Computed values

KHSe [R3m] was studied in DFT-PBEsol, where its volume equals 24.5 Å³/atom. Within DFT-r2SCAN, ZnCd3Te4 [Pmm2] is found to have a volume of 33.5 Å³/atom.